Computed values

compound & space group & system & theory & remark & result \\
\hline
TlHgCl3(010) & Pnma & 8.6 Å thick layer & GGA-PBEsol & - & mean nearest-neighbour distance 2.560 angstrom; geometric slab thickness excluding atomic radii 7.804 angstrom; minimum nearest-neighbour distance 2.328 angstrom \\
La2ZrPd9 & P4/mmm & neutral La vacancy, 24-atom cell & vdW-DF-cx & - & DOS within ~0.4 eV of E_F 0.497 states/eV per atom \\
FePd4 & I4/m & - & r²SCAN & - & net magnetic moment μ 0.9 μ_B/atom \\
Sr2RuAlO6 & Fm-3m & - & r²SCAN & not the ground state & maximum local spin moment 1.963 Bohr magnetons \\
La2Ir4NiGe3 & P-4m2 & Ir-site Pt (PtIr) (site 2 of 3), on 1 of 12 sublattice sites & r²SCAN & - & substitution energy -0.2 eV \\
Ti3Rh & Cmcm & (001) surface, 8.8 Å film & GGA-PBEsol & - & surface formation energy 2.2 J/m² \\
MgMnC2O6 & R-3 & neutral Mg antisite on the Mn site (MgMn), calculated in a cell of 40 atoms & HSE & - & computed width of the largest electronic gap close to E_F 5.562 eV; computed HOMO-LUMO energy gap ΔE_HL 5.562 eV; total spin magnetic moment of the cell 15 Bohr magnetons; maximum local spin moment 4.495 Bohr magnetons \\
NiRu8 & I4/mmm & - & vdW-DF3-opt1 & - & DOS within ~0.4 eV of E_F 1.057 states/eV per atom \\
MnHgSe2 & P63/mmc & neutral vacancy on the Hg sublattice (VHg), calculated in a cell of 32 atoms & DFT-LDA & - & DOS within ~0.4 eV of E_F 0.458 states/eV per atom; spin polarization near E_F -34.39 %; total spin magnetic moment of the cell 22.73 Bohr magnetons; maximum local spin moment 2.852 Bohr magnetons \\
ordered PtGe0.5Sn0.5 & Pmmn & - & r2SCAN+rVV10 & doubtful: it includes the strain energy of another functional's geometry & formation energy per atom -0.5 eV atom⁻¹ \\
Ni3Al2AgCu9 & Cm & - & r²SCAN & - & average nearest-neighbor distance around Ag (CN = 12) 2.614 angstrom; average nearest-neighbor distance around Al (CN = 12) 2.593 angstrom \\
Y5ScNi2Zn4 & C2/m & - & HSE & - & computed VBM–CBM gap 0.0 eV \\
YAuAgAl & F-43m & - & r²SCAN & - & volume 20 Å³ per atom \\
FeIr2Pt & I-4m2 & Mn substituting for Fe, 1 in 8 & r2SCAN+rVV10 & doubtful: it includes the strain energy of another functional's geometry & substitution energy -0.6 eV \\
Pt4CuAl7 & R3m & neutral Cu antisite on the Al site (CuAl) (site 1 of 7), 48 atoms per supercell, pure elements as reference & r²SCAN & - & formation enthalpy 1.5 eV \\
Ir2Rh & I41/amd & (001) surface, 11.4 Å film & GGA-PBEsol & - & DOS within ~0.2 eV of E_F 1.118 states/eV per atom \\
Sc4RhInGa2 & R-3m & - & optPBE-vdW & - & DOS within ~0.2 eV of E_F 0.541 states/eV per atom \\
Ti7Co3 & P63mc & neutral interstitial H (H_i), calculated in a cell of 40 atoms & r²SCAN & - & maximum atomic displacement in the host lattice 0.058 angstrom \\
TaW4Mo4(100) & I4/mmm & 9.5 Å thick layer & GGA-PBEsol & - & E_vac − E_F 4.2 eV \\
wurtzite MgS & P63mc & (11-20) surface, 6.0 Å film & HSEsol & - & computed VBM–CBM gap 4.2 eV \\
ordered SnS1.6Se0.4 & P-3m1 & S-site Cl (ClS) (site 3 of 4), on 1 of 24 sublattice sites & rVV10 & doubtful & substitution energy -0.5 eV \\
Zr2TiFe2Cu & I4/mmm & - & GGA-PBEsol & - & reflectance at 589 nm 56.49 %; refractive index at 589 nm 3.506; imaginary refractive index (589 nm) 3.454; refractive index at 193 nm 0.955; imaginary refractive index (193 nm) 2.476 \\
CsBH4 & F-43m & (110) surface, 12.8 Å film & r²SCAN & - & CBM depth below vacuum 0.7 eV \\
Ag2ZrCl6 & R-3 & - & GGA-PBEsol & - & formation energy per atom -1.2 eV atom⁻¹ \\
Pd5Cu2Sb(100) & I4/mmm & 4.0 Å thick layer & PBEsol+DMFT & - & largest persistent d-electron local moment in the paramagnet 0.024 Bohr magnetons; max. instantaneous d moment 0.639 Bohr magnetons; quasiparticle mass renormalisation 1.030 \\
Nb3In & Pm-3n & W substituting for In, 1 in 8 & HSE & - & DOS within ~0.4 eV of E_F 0.910 states/eV per atom \\
wurtzite-stannite Cu2ZnGeS4 & Pmn21 & Se substituting for S (site 2 of 3), 1 in 16 & HSE & - & substitution energy 0.3 eV \\
Hg2SnGeP4 & I-4 & - & HSE12s & - & computed VBM–CBM gap 0.7 eV \\
CaZnGe & P63/mmc & Ni substituting for Zn, 1 in 8 & GGA-PBEsol & - & substitution energy 0.3 eV \\
CaRu2P2 & I4/mmm & Ca-site K (KCa), on 1 of 5 sublattice sites & r²SCAN & - & unit-cell parameter a 4.044 angstrom; lattice parameter c 10.22 angstrom; mean dopant-site bond length (CN = 16) 3.252 angstrom; change in cell volume per atom 3.611 % \\
Zn2Si2As3P & C2 & - & mBEEF & - & computed VBM–CBM gap 1.6 eV \\
Cd4TeS2Se & Cm & - & HSE & - & average nearest-neighbor distance around S (CN = 4) 2.585 angstrom; average nearest-neighbor distance around Te (CN = 4) 2.781 angstrom \\